First-principles data

With HSE06, we obtain for Ti3Ga in Pm-3m (remark: doubtful) an average vF of 3.485 10⁵ m/s. Calculations on AlZr2Y in P4/mmm with HSE06 (remark: doubtful) yield an average vF of 2.821 10⁵ m/s.